Calculated properties

HSE06 hybrid DFT predicts that N-site Sb (SbN) in β-Si₃N₄ (charge -3, spin 1/2, on the N site with 3 Si at a mean 1.74 Å, about C1 symmetry, nucleus: Sb with 3 Si at 2.39 to 2.69 Å, part of the defect and with the most spin) (remark: this charge is never the stable one) has a quadrupole coupling eQVzz/h of ¹²¹Sb of 362 MHz, a field-gradient asymmetry η of 0.59, a net spin on the atom (in its Voronoi cell) of 0.252 electrons, a net s spin on the atom (in its PAW sphere) of 0.001 electrons, a net p spin on the atom (in its PAW sphere) of 0.198 electrons and a net d spin on the atom (in its PAW sphere) of -0.001 electrons.
PBEsol on HSE06 geometries gives Sb on Si's site next to a vacancy of Si in diamond cubic Si [Fd-3m] (charge -2, spin 1/2, about D3d symmetry, nucleus: Sb with 6 Si at 2.82 to 2.83 Å, part of the defect, 2.82 Å from the atom with the most spin) (remark: probably depends on the cell's size; sensitive to the k-mesh) a quadrupole coupling eQVzz/h of ¹²¹Sb of -152 MHz and a net spin on the atom (in its Voronoi cell) of 0.059 electrons.
r2SCAN on HSE06 geometries gives Al-site Sb (SbAl) in α-Al₂O₃ [R3̄c] (charge -1, spin 1/2, about C3 symmetry, nucleus: Sb with 3 O at 2.08 Å, part of the defect and with the most spin) a quadrupole coupling eQVzz/h of ¹²¹Sb of 981 MHz and a net spin on the atom (in its Voronoi cell) of 0.536 electrons.
r2SCAN on HSE06 geometries predicts that Sb on Hf's site in HfZrO4 [Pc] (polar orthorhombic phase, Hf and Zr in alternate (001) planes, charge -2, spin 1/2, about C1 symmetry, nucleus: Sb with 5 O at 2.04 to 2.45 Å, part of the defect, 3.32 Å from the atom with the most spin) (remark: this charge is never the stable one; a lower, rearranged state exists) has a quadrupole coupling eQVzz/h of ¹²¹Sb of 219 MHz and a net spin on the atom (in its Voronoi cell) of 0.056 electrons.
HSE06 hybrid DFT predicts that Ga-site Sb (SbGa) in GaN (charge +1, spin 1/2, about C3v symmetry, nucleus: Sb with 4 N at 2.07 to 2.12 Å, part of the defect, 2.12 Å from the atom with the most spin) has a quadrupole coupling eQVzz/h of ¹²¹Sb of -11.1 MHz, a field-gradient asymmetry η of 0.00, a net spin on the atom (in its Voronoi cell) of 0.194 electrons, a net s spin on the atom (in its PAW sphere) of 0.212 electrons, a net p spin on the atom (in its PAW sphere) of -0.045 electrons and a net f spin on the atom (in its PAW sphere) of 0.031 electrons.
DD-PBE0 on HSE06 geometries gives Zr-site Sb (SbZr) in monoclinic ZrO₂ (charge 0, spin 1/2, about C1 symmetry, nucleus: Sb with 6 O at 2.01 to 2.30 Å, part of the defect and with the most spin) (remark: this charge is never the stable one) a quadrupole coupling eQVzz/h of ¹²¹Sb of 127 MHz and a net spin on the atom (in its Voronoi cell) of 0.328 electrons.
DD-PBE0 on HSE06 geometries predicts that Ga-site Sb (SbGa) in InGaZnO₄ [P2/m] (Ga and Zn ordered in rows, charge +1, spin 1/2, about Cs symmetry, nucleus: Sb with 5 O at 1.94 to 2.15 Å, part of the defect and with the most spin) (remark: this charge is never the stable one) has a quadrupole coupling eQVzz/h of ¹²¹Sb of 104 MHz and a net spin on the atom (in its Voronoi cell) of 0.292 electrons.